Calculated properties

Compound	Space group	System	Theory	Remark	Result
amorphous Ga-Zn oxide (Ga:Zn = 5:1)	-	O atom (bonded to 2 Ga and 1 Zn; to 3 Ga without the defect; 2.69 Å from the defect) at interstitial H (charge -1; as H on metal; nearest metals Ga at 1.6 Å, Ga at 2.7 Å, Ga at 3.2 Å, Ga at 3.2 Å and Zn at 3.4 Å)	HSE06 on r2SCAN geometries	such values missed their lab check; a learned potential made the glass; usually not the lowest form at this charge; includes a lasting rearrangement of the glass	C_Q(¹⁷O) 4.57 MHz
amorphous InGaZnO$_4$ surface carrying 6.9 × 10¹⁴ OH/cm²	-	band of the bend of OH bonded to Ga and In (mixed with the bend of NH bonded to C and Si; the lower in wavenumber of 2 such; one mode per cell) at the reacting site before the step O-H* + O-SiH2(NHtBu)* → (O)2SiH2* + tBuNH2 (earlier: SiH2(NHtBu)2 binds at O-H and loses NHtBu as tBuNH2), 1.2 nm² supercell	PBEsol	not checked against measurements; one small patch, and a learned potential made the glass	I$_{IR}$ per cell (E ⊥ surface) 52 km/mol
amorphous In-Ga oxide (In:Ga = 1:5)	-	O atom (neighbours Ga at 1.82 Å (which has 4 O), Ga at 1.90 Å (5 O), Ga at 1.92 Å (5 O)), defect-free, quenched sample 8, 1 eV broadening, energy scale calibrated to ZnO's measured peak	r2SCAN with half a core hole	such values missed their lab check; a learned potential made the glass	O K-edge absorption threshold (taken at a cross-section of 0.25 Mb) 532.83 eV; centroid energy of the O K-edge absorption spectrum between 528 and 548 eV 539.73 eV; energy of the 1st of 2 peaks in the oxygen K-edge X-ray absorption spectrum 534.7 eV; E$_{peak}$ (O K-edge XAS, 2nd of 2 peaks) 538.7 eV
the reaction Ni(CH2CHCH2)2* → Ni(CH2CHCH2)* + CH2CHCH2* on Ni-terminated δ-Ni2Si(100) (axes b < a < c) precovered with 2.9 N(CH3)2 per nm²	-	1.05 nm² cell	rev-vdW-DF2	this method missed its lab check on clean surfaces' barriers; the layer rearranges into a higher form than its reference, and a lower one may exist; the clean surface was searched harder than the layer; DFT didn't follow the whole path; it binds differently on the clean surface	TS energy shift, covered minus clean surface, gas-referenced 1.55 eV
Si adatom on a MnP-type PdSi(001) surface whose outermost layer is silicon	-	bulk-terminated, minimum-surface-energy termination	r2SCAN + transition-state theory with r2SCAN vibrations	this method missed its lab check on pure metals' adatoms; its lowest form is Si vacancy plus 2 × Si adatom; a lower path may exist; a lower form of the defect may exist; may depend on the cell's size; this ideal face wouldn't be stable in equilibrium; an unusually large prefactor, for which the harmonic approximation is untested	log10 D of the defect itself, not weighted by its concentration, in cm²/s at 300 °C along [010] -10.1
Rh(η4-C4H6)Cp/purge/CH$_3$CH$_2$I/purge/H$_2$/purge sequence for thermal ALD of Rh on Rh(111)	-	doses: 10 Pa for 2 s then 100 Pa for 10 s then 100 Pa for 10 s, with 5 s purges	a mean-field microkinetic model on r2SCAN+rVV10//rev-vdW-DF2 (worse than guessing on published processes)	this model missed its lab check; the precursor already loosens a ligand as it lands; the model has no sink for the precursor's carbon, so any that stays limits growth; the slab's lower magnetic state isn't used; self-limited growth	net GPC (Rh, 200 °C) 1.0 atoms/nm²
W on Ga's site near the interface of amorphous Al2O3 on β-Ga2O3(-201)	-	7.0 Å inside β-phase Ga$_2$O$_3$ from interface #1	HSE06	one site in one model	(+3/+2) CTL referenced to the VBM of β-Ga$_2$O$_3$ 1.89 eV; (+2/+1) CTL referenced to the VBM of β-Ga$_2$O$_3$ 2.98 eV; (+1/0) CTL referenced to the VBM of β-Ga$_2$O$_3$ 4.04 eV
amorphous In2O3	-	O atom (bonded to 4 In; to 3 In without the defect; 3.33 Å from the defect) at an O vacancy (charge +2; the missing O was bonded to 3 In; nearest metals In at 2.2 Å, In at 2.3 Å, In at 2.4 Å, In at 3.1 Å and In at 3.2 Å)	r2SCAN	not checked against measurements; a learned potential made the glass; without the cell's charged background, about 0.2 eV higher per unit of positive charge; with the core hole its sign may differ	initial-state contribution to the O 1s binding energy shift from the average over O atoms in the defect-free film 0.16 eV; initial-state oxygen 1s core-electron binding energy minus that of the same atom without the defect 0.13 eV
gaseous PFCl2	-	name: dichlorofluorophosphine	binary-encounter-Bethe (BEB) theory on G0W0 levels//ωB97X-D3(BJ)	this method missed its lab check	maximum total ionisation cross section by electron impact 10.5 Å²
Mg-doped polar orthorhombic (Pca2_1) ZrO$_2$ with Mg on 3.12% of cation sites, compensating vacancies on 1.56% and uncompensated vacancies on 1.56% of the O sites	-	stress-free, one Zr$_{31}$MgO$_{62}$ SQS, monodomain, 1 = long axis, 3 = polarization direction with fluorite as the nonpolar reference	HSE06	not checked against measurements	e33 piezoelectric coefficient -1.36 C m⁻²; e31 piezoelectric coefficient -1.67 C m⁻²; e32 piezoelectric coefficient -1.59 C m⁻²; e15 piezoelectric coefficient -0.26 C m⁻²; e24 piezoelectric coefficient 0.66 C m⁻²
wurtzite gallium nitride	-	N vacancy paired with Zn substituting for Ga (VN–ZnGa), charge +1, spin 1/2, about Cs symmetry, nucleus: Ga with 4 N at 1.93 to 2.00 Å, 5.28 Å from the atom with the most spin, mean of 2 alike	PBEsol on HSE06 geometries	this charge is never the stable one; rough, as it's sensitive to the k-mesh; the isotropic part lacks core polarization	⁶⁹Ga isotropic hyperfine coupling 27.0 MHz; ⁶⁹Ga anisotropic hyperfine parameter b (A∥ = a + 2b) 1.75 MHz
amorphous indium gallium zinc oxide with an atomic ratio of In:Ga:Zn = 1:2:1	-	O atom (bonded to 2 In and 1 Ga; 3.80 Å from the defect) at an O vacancy with one H 3.9 Å away (charge -1; as H on metal; the missing O was bonded to 1 In, 2 Ga and 1 Zn; the metals nearest to the vacant site are Ga at 1.8 Å, In at 2.0 Å, In at 2.2 Å, Zn at 2.5 Å and In at 3.2 Å)	LAK on r2SCAN geometries	such values missed their lab check; a learned potential made the glass; the structure isn't a minimum in HSE06; metals trap two of the electrons, and in HSE06 such forms are almost never as stable as charge +1	C_Q(¹⁷O) 3.92 MHz
ordered Mg$_{0.5}$Zn$_{0.5}$Se	P-4m2	W substituting for Mg (WMg), chemically ordered alloy	r2SCAN+rVV10 with HSE06 band edges	spin-orbit coupling matters here, and is left out; less sure for a partly filled d or f shell; the host's gap may be too narrow	(1+/2+) charge transition level above the VBM 1.55 eV; (1+/2+) charge transition level below the CBM 1.39 eV
hydroxylated monoclinic HfO2(-111), with 2.3 terminal OH and 2.3 bridging OH per nm²	-	band of the torsion of OH bonded to Hf (mixed with the Hf-O stretch of OH bonded to Hf; motion of the slab's own bonds; 3 modes per cell) at the reacting site before the step O-H* + HfI4 → O-HfI3* + HI, 1.3 nm² cell	r2SCAN+rVV10	less sure, as it couples to atoms that were held	weight of the assigned motion in the band 48 %
amorphous Ga-Zn-O with Ga:Zn = 1:2	-	O atom (bonded to 1 Ga and 2 Zn; to 2 Ga and 2 Zn without the defect; 1.92 Å from the defect) at an O vacancy (charge +2; the missing O was bonded to 1 Ga and 3 Zn; nearest metals Zn at 2.3 Å, Zn at 2.4 Å, Zn at 2.7 Å, Ga at 3.0 Å and Ga at 3.5 Å)	HSE06 on r2SCAN geometries	such values missed their lab check; a learned potential made the glass	C_Q(¹⁷O) 5.08 MHz
bare α-Al2O3(0001)	-	Si atom (in C2H6ClSi; bonded to 2 C and Cl, and to O of the surface) of reacted SiMe2Cl2 (split into C2H6ClSi (on O) and Cl (on Al)), coverage 0.73 per nm²	r2SCAN+rVV10	other products may be lower	d$_{min}$(Si–C) 1.83 angstrom; distance from Si to its farthest bonded C neighbor 1.88 angstrom; r(Si-Cl) 2.09 angstrom; r(Si_ads–O_surf) 1.69 angstrom; z coordinate relative to the highest non-hydrogen atom of the slab without adsorbate 1.8 angstrom
clean Ir(111) single-crystal surface	-	ordered monolayer of the carboxylic acid C3H6O2 (R-COOH → RCOO* + ½ H2, R = ethyl)	rev-vdW-DF2	this kind of calculation missed its lab check	molecular areal density of lowest energy per molecule (candidates 3.93, 4.49 and 5.24) 4.49 molecules/nm²
uncovered (110) face of molybdenum	-	O atom (bonded to C and Ti, and to Mo of the surface; one of 4 alike) of intact adsorbed Ti(OMe)4, coverage = 0.89/nm2	PBEsol ΔSCF on r2SCAN+rVV10 geometries	not checked against measurements	core-level O 1s binding-energy shift (relative to O bonded to C and Ti in gaseous Ti(OMe)4, after adding the adsorbate-free surface's work function) -0.59 eV
A-type lanthanum oxide	-	Y substituting for La paired with Sr substituting for La (YLa–SrLa), charge -1, atom: Sr with 7 O at 2.44 to 2.90 Å, part of the defect	PBEsol ΔSCF on r2SCAN geometries	such values missed their lab check, which had only other elements	Sr 3d binding energy minus that of strontium substituting for lanthanum in charge state -1 0.04 eV
bare Ti(0001)	-	ordered monolayer of the phosphonic acid C10H6F17O3P (R-PO(OH)2 → RPO3H* + ½ H2, R = 1H,1H,2H,2H-perfluorodecyl), 2.69 molecules per nm², 1 per cell	BEEF-vdW on rev-vdW-DF2 geometries	not checked against measurements; r2SCAN+rVV10's magnetism here may be an artefact	work function of the bare surface 4.53 eV
reaction SiH2I2* → SiH2I* + I* on Si-terminated CoSi2(111) precovered with 2.7 Me-amd per nm²	-	1.49 nm² cell, Me-amd: N,N'-dimethylacetamidinate	optB88-vdW//rev-vdW-DF2	the same calculation in rev-vdW-DF2 missed its lab check on clean surfaces' barriers; the layer rearranges into a lower form than its reference; an adsorbed state may be short-lived; the layer has a lower arrangement that the search missed; the barrier may be too low, as DFT didn't follow the whole path	activation barrier for the back reaction starting from separately adsorbed products 1.93 eV
glassy MgSiO$_3$	-	reaction Si-O + HBr → Si-Br + H-O of one molecule with one Si-O bond, bare glass, at a typical 1.62 Å Si–O bond, attacked Si bonded to 4 O, leaving O to 1 Si and 2 Mg at 100° and 141° to the bond	r2SCAN+rVV10	a learned potential made the glass	net Bader charge of the silicon atom under attack 3.21 e; QTAIM charge of the leaving O atom -1.63 e
reaction C6H6* → cyclo[CCHCHCHCHCH]* + H* on Si-terminated Mo3Si(110) precovered with 17.7 Si per nm²	-	1.35 nm² surface supercell	harmonic transition-state theory on optB88-vdW//rev-vdW-DF2	the same calculation in rev-vdW-DF2 missed its lab check on clean surfaces' barriers; the search may have missed a lower arrangement of the layer	log10 of the rate constant of the forward reaction in s⁻¹ at 200 °C 0.9; log10 of the rate constant of the forward reaction in s⁻¹ at 300 °C 2.9; log10 of the rate constant of the forward reaction in s⁻¹ at 400 °C 4.2; log10 of the reactive sticking probability at 300 °C -6.2
clean Si$_{0.5}$Ge$_{0.5}$(001)-2×1	-	band of the symmetric Si-Cl stretch of Cl bonded to Si (mixed with the Si-Si stretch of SiH bonded to two Cl and Si; one mode per cell) at the reacting site after the step SiH2Cl2(g) → SiHCl2* + H* (at the two atoms of one dimer (bare Si and bare Si)), 2.5 nm² supercell	r2SCAN+rVV10	the product may have lower forms	weight of the assigned motion in the band 60 %